DFT results

Compound & Case & Theory & Remark & E_diss at 0 K [eV] \\
\hline
the gas-phase dissociation WCl5(NMe3)⁺ → WCl5 + NMe3⁺ & - & ωB97M-V//ωB97X-D3(BJ) & not checked against measurements; far from the other functionals & 0.64 \\
gas-phase dissociation VEt3(OH)⁺ → VEt2(OH)⁺ (rearranged) + C2H5 & - & ωB97M-V//ωB97X-D3(BJ) & not checked against measurements & 1.61 \\
gas-phase dissociation CoCp(py)⁺ → CoCp + pyridine⁺ & py: pyridine & ωB97M-V//ωB97X-D3(BJ) & not checked against measurements & 5.05 \\
gas-phase dissociation GaCl2(iPr-amd)⁺ → GaCl2⁺ + iPr-amd & iPr-amd: N,N'-diisopropylacetamidinato & ωB97M-V//ωB97X-D3(BJ) & not checked against measurements & 4.40 \\
gas-phase dissociation WOCl4(thf)⁻ → WOCl3(thf) + Cl⁻ & thf: tetrahydrofuran & ωB97M-V//ωB97X-D3(BJ) & not checked against measurements & 2.27 \\
the gas-phase dissociation Ta(CH2SiMe3)Cl4⁺ → Ta(CH2SiMe3)Cl3 + Cl⁺ & - & ωB97M-V//ωB97X-D3(BJ) & not checked against measurements; the ion is at best metastable & 7.70 \\
loss of CO from gas-phase Mn(NH₂)(CO)₃⁺ to form Mn(NH₂)(CO)₂⁺ & - & ωB97M-V//ωB97X-D3(BJ) & not checked against measurements; unsure, as CCSD(T) disagrees; a ground state's spin is unsure & 0.56 \\
anion dissociation (TeCl(NiPr₂)⁻ → Te(NiPr₂)⁻ + Cl, gas phase) & - & ωB97M-V//ωB97X-D3(BJ) & not checked against measurements & 2.71 \\
gas-phase dissociation As(NEtMe)2(OH)⁺ → As(NEtMe)2⁺ + OH & - & ωB97M-V//ωB97X-D3(BJ) & not checked against measurements & 2.05 \\
gas-phase dissociation GaMe2(SMe)⁺ → GaMe2 + SMe⁺ (rearranged) & - & ωB97M-V//ωB97X-D3(BJ) & not checked against measurements & 3.06 \\
gas-phase dissociation AsMe2(OtBu)⁺ → AsMe2 + OtBu⁺ (rearranged) & - & ωB97M-V//ωB97X-D3(BJ) & not checked against measurements & 0.99 \\
gas-phase dissociation V(NtBu)Cl3⁺ → V(NtBu)Cl2 + Cl⁺ & - & ωB97M-V//ωB97X-D3(BJ) & not checked against measurements; the double hybrid and the other functionals disagree; the ion is at best metastable & 6.54 \\
the gas-phase dissociation RhCp(CO)(thf)⁻ (in loosely held pieces) → Rh(CO)(thf)⁻ + Cp & thf: tetrahydrofuran & ωB97M-V//ωB97X-D3(BJ) & not checked against measurements & 3.11 \\
the gas-phase dissociation Cr(CO)5(N2)⁻ (in loosely held pieces) → Cr(CO)4(N2)⁻ + CO & - & ωB97M-V//ωB97X-D3(BJ) & not checked against measurements; the double hybrid and the other functionals disagree & 1.03 \\
gas-phase dissociation Ti(MeCp)H3⁺ (rearranged) → TiH3⁺ (rearranged) + MeCp & - & ωB97M-V//ωB97X-D3(BJ) & not checked against measurements; unsure, as CCSD(T) disagrees & 3.27 \\
gas-phase dissociation Fe(C2Me2)(CO)4⁺ → Fe(C2Me2)(CO)3 + CO⁺ & C2Me2: 2-butyne & ωB97M-V//ωB97X-D3(BJ) & not checked against measurements; the double hybrid and the other functionals disagree & 8.14 \\